DFT results

compound  symmetry  case  method  remark  net magnetic moment [μB/atom]
Zr2CoS4  Cm  -  r²SCAN  -  0.14
AlCu2FeO4 (10-10) surface  P-3m1, No. 164  9.8 Å thick  GGA-PBEsol  doubtful: the run may have ended in a false, metastable or unconverged electronic or spin state  0.25
ErMn2Ge2  I4/mmm  -  HSEsol  -  2.01
FePd5  -  slab cut parallel to the (010) plane, about 11 Å thick, with copper in place of the outermost palladium  r²SCAN  -  0.72